Crystal  Symmetry  System  Functional  Remark  Result
tetragonal ScPt2Zn  I-4m2, no. 119  -  PBEsol  -  bulk modulus K 175 GPa
trigonal Hf2TaS4Se2  P3m1, no. 156  point defect Ta_{Hf}^{0} (next to 6 S), 36-atom simulation cell, with respect to the elemental phases  r2SCAN+rVV10  -  ΔE_f 2.2 eV
CoAg  P-3m1  (10-10) surface, 4.7 Å film  EAM (force field)  -  surface energy γ 1.2 J m-2
KDP-type H6AsNO4  -  point defect W_{As}, 1 out of 4  r2SCAN+D3(BJ)  doubtful: the cell's symmetry or starting geometry may have kept it from a lower structure  largest on-site spin moment 0.129 μB
tetragonal Ba3AlO5  I4/mcm, no. 140  point defect Zn_{Al}, 1 out of 8  PBEsol  -  N(E) within ~0.4 eV of E_F 0.860 states/eV per atom
Cs2Zn2STe2  C2/m  -  r2SCAN  -  average volume per atom 34 Å^3/atom
cubic YbAs (ytterbium arsenide)  Fm-3m, no. 225  point defect La_{Yb}, 1 out of 16  HSE06  -  N(E) within ~0.4 eV of E_F 1.003 states/eV per atom
monoclinic Hf2Nb3TiC6  C2/m, no. 12  (1 1 0) surface plane, 9.0 Å thin film  N12  doubtful: it includes the strain energy of another functional's geometry  surface energy γ 2.6 J m-2